formula & space group & case & functional & remark & result \\
\hline
Li-Sr compound Li2Sr & Fd-3m & - & vdW-DF-cx & - & density of states within about 0.2 eV of the Fermi level 0.979 states/eV per atom \\
BC2O & P2221 & - & PW91 & - & formation energy -0.03 eV/atom \\
Zn3S2Se & I-4m2 & - & GGA-PBEsol & - & formation energy -0.77 eV/atom \\
CdAlGaS4 & I-4 & -2% biaxial strain in the (110) plane & HSEsol & - & calculated smallest direct gap 3.393 eV \\
cadmium mercury telluride (CdHgTe2) & Pmc21 & - & AM05 & doubtful: the gap is so narrow that the bands may be crossed or inverted & calculated smallest direct gap 0.101 eV \\
La2Mn2O3Se2 & I4/mmm & -3% strain applied along the [100] axis & GGA-PBEsol & - & volume 17.0 Å³/atom \\
GaSbSe2Te & - & atomically thin sheet & HSE06@PBE & - & calculated smallest direct gap 1.267 eV \\
Ni3IrGe2Si2 & I4mm & - & optB88-vdW & - & density of states within about 0.2 eV of the Fermi level 0.236 states/eV per atom \\
indium aluminum nitride (InAlN2) & P3m1 & - & GGA-PBE & without LO-TO splitting & highest zone-center phonon 740 cm-1 \\
HfZrO4 & P-4m2 & +2% biaxial strain in the (001) plane & GGA-PBE & - & lowest optical phonon at the zone centre (negative if imaginary) -54.84 cm⁻¹; mean electronic relative permittivity 5.296 \\
Ti4Pt3NiSi8 & Pm & - & r²SCAN & - & density of states within about 0.4 eV of the Fermi level 0.525 states/eV per atom \\
delta′-niobium(III) nitride & P63/mmc & - & MS2 & doubtful & mean Fermi velocity 4.572 10⁵ m/s \\